Simulation summary

Task: estimate the MACE-MPA-0 (machine-learned potential) result for LaYO₃ (P3m1).
Answer: atomic volume 15.3 A^3/atom

Task: estimate the PBE result for Al₃AsSb₂ (P3m1) (-3% biaxial strain in the (10-10) plane) (remark: doubtful: the gap is so narrow that the bands may be inverted).
Answer: me* 0.12 m_0

Task: estimate the PBE result for MgPr4Co (F-43m).
Answer: E_form -0.09 eV per atom

Q: What does PET-OMat-S (machine-learned potential) give for Pt2Ru2GeSi3 (Pm)?
A: The E_form is -0.57 eV per atom.

Q: What does PBE give for Mo₂Ir (Fm-3m)?
A: The atomic volume is 18.2 A^3/atom.

Q: What does PBEsol give for Fe₃Pt₂Ni₃ (P4mm)?
A: The electronic density of states near the Fermi level (within about 0.2 eV) is 0.886 states/eV per atom, the spin polarization near the Fermi level is -43.90 % and the largest on-site spin moment is 2.844 μ_B.

Task: estimate the PET-OMat-S (machine-learned potential) result for PtPdNiSi (Pmc21).
Answer: softest optical mode frequency at q = 0 (negative if unstable) 49.48 1/cm

Q: What does PBE give for SmFe₆Ga₆ (Immm)?
A: The atomic volume is 14.4 A^3/atom.